Calculated properties

Pt on In's site in zinc-blende InP in F-43m (charge +1, spin 1, about Cs symmetry, nucleus: P with 1 Pt at 2.32 Å and 3 In at 2.61 to 2.64 Å, 2.32 Å from the atom with the most spin) was studied in HSE06 (remark: the ground state is unsure; rough, as it's sensitive to the k-mesh; the isotropic part lacks core polarization), where its smallest-magnitude principal value of the ³¹P hyperfine tensor equals -5.94 MHz, its intermediate-magnitude principal value of the ³¹P hyperfine tensor equals 17.2 MHz and its ³¹P principal hyperfine coupling constant (largest in magnitude) equals 30.9 MHz.